First-principles data

TlVF3 (Pm-3m) was studied in r2SCAN+rVV10, where its maximum atomic magnetic moment μ_max equals 2.24 μB, its saturation magnetization equals 0.00 T and its min(E_non-FM) − E_FM equals -41 meV per magnetic atom. calcite-type AlBO3 was studied in hybrid DFT (HSE06), where its calculated minimum direct band gap equals 8.08 eV.